{"compound": "GaIn3O6", "space_group": "Cmc21, no. 36", "method": "DFT-r2SCAN", "position of the strongest Raman peak [cm^-1]": 178, "percentage of the total Raman spectral area in the strongest line": 24, "Raman scattering efficiency S of the strongest mode [×10⁻⁹ per cm per sr]": 110, "Raman efficiency (total) [×10⁻⁹ per cm per sr]": 440, "Tr(ε_∞)/3": 4.44}